{"compound": "lithium nickel vanadate (LiNiVO4)", "space_group": "Imma", "method": "r2SCAN", "shear modulus [GPa]": 73, "Young's modulus [GPa]": 187}
{"compound": "ZrNi3P3", "space_group": "I4/mmm", "system": "(001) facet, spin polarization neglected", "method": "r2SCAN", "surface energy [J/m2]": 0.92}
{"compound": "luzonite-type In3GaAs4", "space_group": "P-43m", "system": "(100) surface", "method": "r2SCAN+rVV10", "surface energy [J/m2]": 0.91}
{"compound": "AsS", "space_group": "Pbcn", "method": "r2SCAN+rVV10", "shear modulus [GPa]": 16, "Young's modulus [GPa]": 39}
{"compound": "CaMo3Se4", "space_group": "P-1", "method": "r2SCAN", "volume [Å³/atom]": 22.8}
{"compound": "Cs4La7Th5Ge10Se14", "space_group": "P3m1", "system": "(0001) facet", "method": "r2SCAN", "surface energy [J/m2]": 0.03}
{"compound": "LaPaTi2N4", "space_group": "Pmmn", "method": "r2SCAN", "density [g/cm³]": 8.19, "energy above competing phases [meV/atom]": 152, "cohesive energy [eV/atom]": 6.55, "states at Fermi level [per eV per atom]": 0.29}
{"compound": "LiV7O16", "space_group": "Pm", "method": "r2SCAN", "formation energy [eV/atom]": -2.54}
{"compound": "CaAl2ON2", "space_group": "Cmc21", "method": "HSE06", "calculated band gap [eV]": 4.35}
{"compound": "NaAg3Th2O6", "space_group": "C2/m", "method": "r2SCAN", "bulk modulus [GPa]": 72}
{"compound": "RbPt2Zn3", "space_group": "Cmcm", "method": "r2SCAN", "bulk modulus [GPa]": 68}
{"compound": "CuBe", "space_group": "Pm-3m", "system": "(100) surface", "method": "r2SCAN", "surface energy [J/m2]": 2.08}